Formula & Case & Theory & Remark & O–O bond length [Å] & Highest harmonic vibrational frequency of the defect atoms (host fixed) [cm⁻¹] & avg. Bader charge per atom of that O [e] \\
\hline
a-InGaZnO$_4$ with interstitial O & charge 0, as a peroxide ion, with O bonded to Ga at 1.99 Å, Zn at 2.06 Å, In at 2.30 Å, and O bonded to Zn at 1.99 Å, Zn at 2.20 Å & DFT (r2SCAN) & a learned potential made the glass; the holes would rather be in the valence band & 1.501 & 827 & -0.72 \\